Computed values

hybrid DFT (HSE06) run on low quartz (silica), H_i-Va_Si pair, net spin 2 μB at charge +1 and 1 μB at charge 0 (remark: one vibration describes it poorly; from an extrapolated curve; such values missed their lab check) finished: Huang Rhys factor (charge +1, from the geometry of charge 0) = 45
hybrid DFT (HSE06) run on β-Si3N4 [P63/m], Ge on Si's site next to interstitial H, net spin 0 μB at charge +1 and 1 μB at charge 0 (remark: it has rearranged away from the named sites; one charge is never the lowest (negative U); one vibration describes it poorly; such values missed their lab check) finished: Huang Rhys factor (charge +1, from the geometry of charge 0) = 68, effective phonon energy (charge +1, along the +1/0 configuration coordinate) = 45 meV, effective phonon energy (charge 0, along the +1/0 configuration coordinate) = 41 meV
DFT (r2SCAN) run on wurtzite beryllium oxide [P63mc, no. 186], H_i, net spin 0 μB at charge +1 and 1 μB at charge 0, in a metastable form at charge +1 (remark: one charge is never the lowest (negative U); one vibration describes it poorly; such values missed their lab check) finished: Huang Rhys factor (charge +1, from the geometry of charge 0) = 19, effective phonon energy (charge +1, along the +1/0 configuration coordinate) = 204 meV, effective phonon energy (charge 0, along the +1/0 configuration coordinate) = 106 meV, emission width at 0 K (hole capture at charge 0) = 0.73 eV
DD-r2SCAN run on beta-gallium oxide [C2/m, no. 12], Va_O-S_O pair, on the O site with 3 Ga neighbours at a mean 1.91 Å and the O site with 3 Ga neighbours at a mean 1.91 Å, net spin 0 μB at charge +2 and 1 μB at charge +1, in a metastable form at charge +2 (remark: one charge is never the lowest (negative U); one vibration describes it poorly; from an extrapolated curve; such values missed their lab check) finished: Huang Rhys factor (charge +1, from the geometry of charge +2) = 74
DFT (r2SCAN) run on alpha-alumina, Ni_i, net spin 1 μB at charge +1 and 0 μB at charge 0 (remark: one vibration describes it poorly; such values missed their lab check) finished: Huang Rhys factor (charge +1, from the geometry of charge 0) = 75, effective phonon energy (charge +1, along the +1/0 configuration coordinate) = 25 meV, Huang Rhys factor (charge 0, from the geometry of charge +1) = 61, effective phonon energy (charge 0, along the +1/0 configuration coordinate) = 30 meV, emission width at 0 K (hole capture at charge 0) = 0.57 eV
HISS run on monoclinic zirconia [P21/c, no. 14], Be_Zr, net spin 0 μB at charge 0 and 1 μB at charge -1, in a metastable form at charge -1 (remark: it has rearranged away from the named sites; the same atoms are lower as another defect; a lower electronic state was found; one charge is never the lowest (negative U); one vibration describes it poorly; such values missed their lab check) finished: Huang Rhys factor (charge 0, from the geometry of charge -1) = 35, effective phonon energy (charge 0, along the 0/-1 configuration coordinate) = 111 meV, effective phonon energy (charge -1, along the 0/-1 configuration coordinate) = 44 meV
DD-r2SCAN run on GaAs (gallium arsenide), Va_As-Se_As pair, net spin 1 μB at charge +1 and 0 μB at charge 0 (remark: one charge is never the lowest (negative U); one vibration describes it poorly; from an extrapolated curve; such values missed their lab check) finished: Huang Rhys factor (charge +1, from the geometry of charge 0) = 52
DFT (r2SCAN) run on tetragonal ZrSiO4 (zirconium silicate) [I41/amd, no. 141], N_O, net spin 0 μB at charge +1 and 1 μB at charge 0 (remark: one charge is never the lowest (negative U); the same atoms are lower as another defect; the spin is unsure; a lower electronic state was found; one vibration describes it poorly; such values missed their lab check) finished: Huang Rhys factor (charge +1, from the geometry of charge 0) = 17, effective phonon energy (charge +1, along the +1/0 configuration coordinate) = 70 meV, Huang Rhys factor (charge 0, from the geometry of charge +1) = 110, effective phonon energy (charge 0, along the +1/0 configuration coordinate) = 37 meV
HISS run on GaN (gallium nitride), N_i-As_N pair, net spin 0 μB at charge +3 and 1 μB at charge +2 (remark: it has rearranged away from the named sites; one charge is never the lowest (negative U); one vibration describes it poorly; from an extrapolated curve; such values missed their lab check) finished: Huang Rhys factor (charge +2, from the geometry of charge +3) = 120
DFT (r2SCAN) run on InGaZnO4 [P2/m], N on O's site next to Si on Ga's site, with its cations ordered, on the O site with 2 Ga + 2 Zn neighbours at a mean 2.03 Å, net spin 0 μB at charge +2 and 1 μB at charge +1, in a metastable form at charge +2 (remark: one charge would lose its carrier to a band; one vibration describes it poorly; from an extrapolated curve; such values missed their lab check) finished: Huang Rhys factor (charge +2, from the geometry of charge +1) = 9.8, Huang Rhys factor (charge +1, from the geometry of charge +2) = 130